{"compound": "cubic titanium nitride", "space_group": "No. 225", "system": "migration of the Ru interstitial", "method": "DFT (r2SCAN)", "net Bader charge of the Ru atom in the transition state [e]": 0.00, "Ru magnetic moment at the saddle point [Bohr magnetons]": 0.0, "relaxation volume at the saddle point [Å³]": 23.9, "shortest Ru-N interatomic distance at the saddle point [Å]": 1.91, "shortest Ru-Ti interatomic distance at the saddle point [Å]": 1.97}